crystal & system & functional & new Si-Si bond length in the product [angstrom] \\
\hline
H-covered Si(001)-2×1 & reaction SiCl4(g) + H* → SiCl3* + HCl(g) (exchange with a surface group; the two bonds swap partners) at a surface Si atom, 2.36 nm² cell & r2SCAN+rVV10 & 2.32 \\